Formula	Symmetry	Theory	Magnetization M [μB/atom]
Li₂RuSbO₆	R3̄	DFT-r2SCAN	0.00
RbMoRe₂As₃	P2₁/m	r2SCAN+rVV10	0.00
RbCeHgSe₃	Cmcm	r2SCAN+rVV10	0.00
Lu₂MgO₄	Fd3̄m	DFT-r2SCAN	0.00
Sc₃NiAl₃Ge₂	P6̄2m	DFT-r2SCAN	0.00
Rb2CuInBr6	R3	HSEsol	0.00
KPt₄As₂	Amm2	DFT-r2SCAN	0.00
ScOI	Pmmn	DFT-r2SCAN	0.00